Computed values

## cubic GaN, +1.5% strain applied along the [111] axis
DFT-PBEsol results
strain energy Es: 2.557 meV atom⁻¹
stress along the uniaxial loading direction (positive for tension): 5.341 GPa

## ScInAlN3 [P3m1], +2% biaxial strain in the (0001) plane
OFR2 results
strain energy Es: 12.32 meV atom⁻¹
mean biaxial stress (tension positive): 9.188 GPa